Calculated properties

Formula, Space group, Case, Functional, Volume [Å³/atom]
Si8TaTi3, "C222, orthorhombic", -, PET-OMat-S (machine-learned potential), 14.3
CoNi3Pd2, "Amm2, orthorhombic", ε_biax = -3.6% in the (001) plane, DFT (PBE), 12.2
Gd2O2Sb, "I4/mmm, tetragonal", -, MACE-MPA-0 (machine-learned potential), 20.4
ordered Mg0.5Cd0.5S, "P3m1, trigonal", -, vdW-DF-C09, 24.1
HfN3NbZr, "P3m1, trigonal", uniaxial strain ε = +1.5% along [0001], DFT (PBE), 11.6
AsCaPZn2, "P2/m, monoclinic", -, PET-MAD-S 1.6 (machine-learned potential), 21.6
BaO6PbSn2, "P4/mmm, tetragonal", -, DFT (PBEsol), 13.8
FeNiPt, "P3m1, trigonal", ε_biax = +2% in the (0001) plane, PW91, 13.5
CuCdGaO3, P3m1, at 12 GPa, PET-MAD-S 1.6 (machine-learned potential), 10.3
CHfNZr, "P2/m, monoclinic", starting from P2/m structure 2, SevenNet-0 (machine-learned potential), 12.4
As4B3In, "P-43m, cubic", -, PET-MAD-S 1.6 (machine-learned potential), 17.1
HfTiS4, P-4m2, -, PET-OMat-S (machine-learned potential), 19.5
NbO5Ta, "Pm, monoclinic", ε_biax = +1% in the (010) plane, DFT (PBE), 14.3
CaP2Pd2, "I4/mmm, tetragonal", -, PET-OMat-S (machine-learned potential), 17.0
ordered In0.5Ga0.5P0.5As0.5, "P3m1, trigonal", ε_biax = -0.8% in the (0001) plane, DFT (PBEsol), 23.7
AlLa5O9, "R3, rhombohedral", -, DFT (PBEsol), 15.5